Pt3Re (I4/mmm)
functional: DFT (r2SCAN)
intrinsic resistivity at 300 K: 10.9 μΩ·cm

AlB4N5 (R3m)
functional: r²SCANh
theoretical lowest direct bandgap: 5.489 eV

CsIrTe2 (R-3m)
functional: mBJ
theoretical lowest direct bandgap: 1.428 eV

ordered Sr1.5Ca0.5Bi3 (C2)
functional: DFT (PBEsol)
K_0: 39 GPa

BiMoSb (I4/mmm)
functional: HISS
theoretical E_g: 0.00 eV

GeO8SiZn4 (F-43m)
functional: DFT (r2SCAN)
volume per atom: 10.0 A^3/atom

potassium azide (P4/mmm)
functional: SevenNet-l3i5+D3(BJ) (machine-learned potential)
lowest Γ-point phonon frequency excluding acoustic modes (imaginary reported as negative): 78.49 cm-1

C2Mo4SiZn (P-6m2), cell parameters taken from Mo4ZnGaC2
functional: DFT (r2SCAN)
mean nearest-neighbour (NN) spacing: 2.269 Å
mean bond length between the Si site and its 12 nearest neighbours: 2.824 Å

InAg2Sb (Pmmm)
functional: PBEsol+SOC
electronic density of states near the Fermi level (within about 0.2 eV): 0.356 states/eV per atom

IGZO (R3m), (0001)-plane biaxial strain: -1%
functional: SevenNet-0 (machine-learned potential)
E_strained − E_unstrained: 1.890 meV per atom
mean biaxial stress (tension positive): -2.537 GPa

GaSi3Y4 (Cm)
functional: MACE-MPA-0 (machine-learned potential)
remark: without LO-TO splitting
highest optical phonon frequency at Γ: 274 cm-1

A15 CoV3
functional: MN12-SX
theoretical E_g: 0.00 eV